First-principles data

ordered BaI0.25Cl1.75 (space group #6)
functional: PET-OMAD-S (machine-learned potential)
E_form: -2.5 eV atom⁻¹

SnPtSSe3 (space group #6), freestanding sheet, 1 layer
functional: DFT-PBE
remark: doubtful
electron affinity (EA): 4.6 eV

B11 TiCu, (100) face, 4.6 Å film
functional: DFT-PBE
remark: doubtful: it includes the strain energy of another functional's geometry
surface energy γ: 2.0 J/m^2

ordered SnSe1.25S0.75 (space group #8), freestanding sheet, 1 layer
functional: HSE06@PBE
calculated lowest direct band-gap energy E_dir: 1.492 eV

Sc2ZnAl (space group #225)
functional: DFT-PBEsol
lattice parameter along the a axis: 6.659 angstrom
ρ: 4.101 g cm⁻³
average nearest-neighbor distance: 2.883 angstrom
shortest interatomic contact: 2.883 angstrom

Ni3P2Cl2 (space group C2/m), (010) surface, 7.9 Å film
functional: DFT-PBE
work function φ: 5.4 eV

GaBSb2 (space group #160)
functional: DFT-r2SCAN
N(E) within ~0.2 eV of EF: 0.037 states/eV per atom

YMnAl, (100)-oriented film, about 10 Å thick (on the ordered crystal's own axes), with Pb for the outermost Al
functional: DFT-PBEsol
work function φ: 3.7 eV

PtInGa (space group #216)
functional: PET-OMat-S (machine-learned potential)
remark: without LO-TO splitting
highest phonon wavenumber at q = 0 (without LO–TO splitting): 148 cm⁻¹

TiGeO4 (space group #88), (001) face, 7.7 Å film
functional: LDA+U
calculated band gap: 3.2 eV

ordered Ga0.75Al0.25P0.5As0.5 (space group #156), neutral interstitial Al (Al_i), 32-atom cell, from the pure elements
functional: DFT-PBEsol
E_f: 2.1 eV

ordered Mg0.2Zn0.8S (space group #82), (100) face, 17.1 Å film
functional: PBE0@PBE
IP: 7.2 eV

SnGeN2 (space group Ima2), (010) surface, 3.9 Å film
functional: PBE0@PBE
calculated band gap: 2.6 eV

ScAl2GaO6 (space group #146)
functional: DFT-PBE
calculated band gap: 4.4 eV

zincblende mercury(II) telluride, (110) face, 7.1 Å film
functional: DFT-PBE
average nearest-neighbor distance: 2.828 angstrom
geometric slab thickness excluding atomic radii: 5.059 angstrom
shortest interatomic contact: 2.816 angstrom

Mn2PdNi, (110)-oriented film, about 8 Å thick (on the ordered crystal's own axes)
functional: DFT-PBEsol
N(E) within ~0.2 eV of EF: 0.569 states/eV per atom
spin polarization ratio near the Fermi energy: -20.70 %
highest spin moment of any atom: 3.757 μB